{"compound": "clean Cu(111) surface", "system": "tricarbonyl(1,3-cyclohexadiene)ruthenium adsorbed on a full inhibitor layer of 3-hexyne (bound by hexyne → C6H9* + ½ H2; 2.7 per nm²), less one molecule per cell,, 1.48 nm² cell", "method": "transition-state theory on rev-vdW-DF2//r²SCAN+rVV10", "remark": "not checked against measurements; the inhibitors move aside, over an unknown barrier; with estimated vibrations", "Arrhenius activation energy Ea,des for desorption of the intact molecule, T = 250 °C [eV]": 0.59, "150 °C rate constant for desorption as the intact molecule, as log10(k/s⁻¹)": 11.0, "250 °C rate constant for desorption as the intact molecule, as log10(k/s⁻¹)": 12.4}
{"compound": "bare TiN(100)", "system": "reaction MoCl5 → MoCl4* + Cl* at a full inhibitor layer of butanoic acid (bound by nPrCOOH → C4H7O2* + ½ H2; 5.6 per nm²), 1.78 nm² cell", "method": "r²SCAN+rVV10", "remark": "an unconfirmed saddle", "reacting Mo···Cl separation at the transition state [angstrom]": 5.34, "reacting Cl···Ti separation at the transition state [angstrom]": 3.15}
{"compound": "a-HfO2 with an OH site density of 6.7 sites/nm²", "system": "reaction [C3H4F3S]* + HfCl4 → Cl* + [C3H4F3S]HfCl3 at a full inhibitor layer of CF3C2H4SH (bound by CF3C2H4SH + OH* → C3H4SF3* + H2O; 3.3 per nm²), less one molecule per cell,, 1.19 nm² cell, gas at 10 Pa", "method": "transition-state theory on r²SCAN+rVV10", "remark": "not checked against measurements; from a constrained structure, not a true saddle; one patch of a glass that a learned potential made; the constraint may raise the top; the products lie above the transition state; with estimated vibrations", "log₁₀ of the Arrhenius prefactor for the surface reaction starting from the adsorbed state, in s⁻¹, at 250 °C": 13.1, "log10 of the rate constant from the adsorbed state in s⁻¹ at 250 °C": -2.8}
{"compound": "clean W(110) surface", "system": "reaction Hf(NMe2)4 → Hf(NMe2)3* + NMe2* (Hf(NMe2)4 = tetrakis(dimethylamido)hafnium) at a full inhibitor layer of (3-aminopropyl)triethoxysilane (bound by APTES → SiC7H18NO2* + C2H5O*; 1.3 per nm²), 1.48 nm² cell", "method": "optB88-vdW//r²SCAN+rVV10", "remark": "not checked against measurements; a product has no bond to the surface, and might desorb; the reference layer relaxed to a lower form", "ΔEr for forming the adsorbed products from the non-interacting reactants [eV]": 0.69}